DFT results

formula & system & method & remark & C_Q(¹⁷O) [MHz] \\
\hline
amorphous InGaZnO$_{4}$ & O atom (bonded to 2 In and 1 Ga; 3.72 Å from the defect) at an O vacancy holding one H (charge +1; as H on metal; the missing O was bonded to 2 In, 1 Ga and 1 Zn; nearest metals In at 2.0 Å, Zn at 2.1 Å, Ga at 2.2 Å, In at 2.8 Å and Zn at 3.2 Å) & HSE06 on r²SCAN geometries & such values missed their lab check; a learned potential made the glass & 5.76 \\